First-principles data

| Crystal | Symmetry | Theory | Calculated band gap [eV] | observed |
|---|---|---|---|---|
| Sn₂Hf₅ | R-3m | r²SCAN | 0.00 | - |
| GeNb2O6 | C2/c | r²SCAN | 2.11 | - |
| Li2MgSi | P-43m | HSE | 0.49 | - |
| LuMoO4 | P-1 | r²SCAN | 1.21 | - |
| SrI2-type calcium dichloride | - | DD-RSH-CAM | 8.89 | CaCl2 (Pnnm): band gap = 10.5 eV (single crystal, XPS and quantum yield) |
| Bi₁₆Al₃₁CuSb₁₆ | C2 | HSE | 0.00 | - |
| BiLiS₂ | R-3m | DD-RSH-CAM with spin-orbit coupling | 1.39 | - |
| pyrite-type MgSe₂ | - | evGW0 | 3.44 | - |